Calculations on W₃MoO₁₂ [Pmmm] with PBEsol yield a cell volume per atom of 14 Å3/atom.

With r2SCAN, we obtain for SrGa2TiO6 [R32] a cell volume per atom of 11 Å3/atom.